According to DFT-LDA, Sc3BiSbTe [#13] (superlattice period 2 + 2) has a density of states within about 0.4 eV of the Fermi energy of 0.457 states/eV per atom. According to DFT (PBEsol), Ni2CuAl3 [Cmmm] has an atomic volume of 12.1 Å³/atom. According to r2SCAN meta-GGA, SrSe2Te [#113] has an atomic volume of 28.0 Å³/atom. At the SG4 level, Cu4SnGeS2Te4 [#25] (superlattice period 1 + 1) shows a density of states within about 0.4 eV of the Fermi energy of 0.294 states/eV per atom. According to HSE06 hybrid DFT, LaGaTeSe [#6] (superlattice period 4 + 4) has an onset of the high-absorption region (α ≥ 10/μm) of 2.152 eV, an optical reflectance for 589 nm light of 40.72 %, a refractive index at a wavelength of 589 nm of 4.500, an Im(ñ) at 589 nm of 0.341, a refractive index at a wavelength of 193 nm of 1.360 and an Im(ñ) at 193 nm of 2.418. At the r2SCAN meta-GGA level, Ti2TaNb [#25] (superlattice period 1 + 1) shows a density of states within about 0.4 eV of the Fermi energy of 1.363 states/eV per atom. According to DFT (PBEsol), FeNiZn4Cd2 [#123] has a density of states within about 0.4 eV of the Fermi energy of 0.505 states/eV per atom, a spin polarization around the Fermi energy of -31.39 % and a maximum local spin moment of 2.223 μ_B. At the PET-OMat-S (machine-learned potential) level, Ir2SnPb [P-6m2] shows a shear modulus (VRH average) of 45.11 GPa, a Young's modulus (Voigt–Reuss–Hill average) of 121.5 GPa, a c11 of 158.3 GPa, a c12 of 107.4 GPa, a c13 of 113.3 GPa and a c33 of 227.8 GPa. According to rev-vdW-DF2, a 2D slab of Po3Bi2 (bilayer, one layer rotated by 180°, Po directly above Po) has a bilayer E_bind per unit area of 0.211 J/m^2. According to DFT (PBEsol), InBiTeSe [P3m1] (3 + 3 superlattice) has an atomic volume of 29.6 Å³/atom. At the HSE12s level, Hf3Zr3PtPd [#148] (superlattice period 2 + 2) shows a density of states within about 0.4 eV of the Fermi energy of 0.805 states/eV per atom. According to MS-B86bl, NbCoNi4 [#216] has a calculated VBM–CBM gap of 0.00 eV.